First-principles data

When the reaction O-H* + hexyne → O-(hexyne·H)* (hexyne = 3-hexyne) on amorphous SiO2 with 4.1 OH/nm² (10 Pa gas pressure, 1.45 nm² cell) is calculated with transition-state theory on optB88-vdW//r²SCAN+rVV10 (remark: r2SCAN+rVV10 missed its lab check on sticking probabilities; one patch of a glass that a learned potential made; the slab has a lower form), the kB T² d ln k/dT for the reaction from the adsorbed state at 250 °C is 1.37 eV, the log10(k/s⁻¹) from the adsorbed state at 250 °C is -2.3, the log kb (base 10, backward reaction, s⁻¹) at 250 °C is -6.2 and the log10 γ (γ = reaction probability per collision) at 250 °C is -10.1.